Calculated properties

[DD-PBE0 on HSE06 geometries] zinc-blende InP [F-43m], Ga on P's site, charge +3, spin 1/2, about Cs symmetry, nucleus: In with 4 P at 2.54 to 2.59 Å, 5.72 Å from the atom with the most spin, mean of 2 alike (remark: this charge is never the stable one): site spin magnetisation (Voronoi-cell integration) = 0.018 electrons
[TASK] Ge on Si's site near the interface of pseudomorphic Si0.5Ge0.5 on Si(001), 3.4 Å into Si from interface 1, 4-fold Si-coordinated site (remark: one site in one model; shallow levels aren't counted): equilibrium defect charge state across the full band gap of Si₀.₅Ge₀.₅ = 0.00 e
[DD-PBE0 on HSE06 geometries] 4H-SiC [P63mc], F on C's site next to Ga on Si's site, 4H polytype, charge +1, spin 1/2, on the hexagonal site of Si and the quasi-cubic site of C, about C1 symmetry, nucleus: Ga with 3 C at 1.94 to 1.95 Å, part of the defect, 3.44 Å from the atom with the most spin (remark: this charge is never the stable one; the isotropic part lacks core polarization): A_iso(⁶⁹Ga) = 42.5 MHz, dipolar hyperfine coupling T(⁶⁹Ga) (A∥ = A_iso + 2T) = 19.2 MHz
[rev-vdW-DF2] reaction Rh(acac)(cod)* → Rh(cyclo[CH2CH2CHCHCH2CHCHCH])(acac)* + H* on Rh(111) precovered with 23.5 B per nm², 1.57 nm² cell, acac: acetylacetonate, cod: 1,5-cyclooctadiene (remark: the layer has a lower arrangement that the search missed; the surface itself rearranges; the search may have missed a lower arrangement of the layer): C-H bond length in the transition state (breaking bond) = 1.62 Å, imaginary frequency of the transition state (magnitude, rigid slab) = 1408 cm^-1, Bader charge on the adsorbate in the transition state (net) = -0.64 e, zero-point energy correction to the forward activation energy = -0.19 eV
[harmonic transition-state theory on rev-vdW-DF2] the reaction Pt(CH3)(CO)2* → Pt(CO)2* + CH3* on Pt(111) (remark: this method missed its lab check on barriers; a ligand is bound by another atom than usual; the barrier may be too low, as DFT didn't follow the whole path; an earlier saddle may be higher): log10 of the forward rate constant in s⁻¹ at 200 °C = 8.0, log10 of the forward rate constant in s⁻¹ at 300 °C = 8.9, log10 of the forward rate constant in s⁻¹ at 400 °C = 9.6
[HSE06 on r2SCAN geometries] amorphous indium gallium zinc oxide with an atomic ratio of In:Ga:Zn = 1:4:1, Zn atom (bonded to 4 O at 1.95 to 2.08 Å), pristine structure from quench run 3 (remark: such values missed their lab check; a learned potential made the glass; the sign means little, as η is near 1): nuclear quadrupole coupling constant C_Q of ⁶⁷Zn = 21.2 MHz
[r2SCAN+rVV10] a 2-atom Sn cluster on Ag(111), lowest flat-lying form: min. d(Sn–Sn), intracluster = 2.87 Å, shortest distance to a surface Ag atom = 2.80 Å, Q_Bader of the cluster = 0.39 e, total Hirshfeld spin moment of the cluster = 0.0 Bohr magnetons, cluster–support adhesion energy, E_adh (gas-phase cluster fixed in the adsorbed geometry as reference, positive for binding) = 4.16 eV
[PBEsol on r2SCAN+rVV10 geometries] MFM capacitor at V = 0 (film: Pca21 Hf₀.₅Zr₀.₅O₂ (001), both electrodes: IrO₂ (100) with O termination), 8 cation planes thick, ordered alloy, rutile IrO2 strained to fit the film, abrupt single-domain model, polarization counted from cubic fluorite, with 1 O added for each outermost cation at its top interface (remark: not checked against measurements): E_up − E_down per unit area = -1.05 J/m^2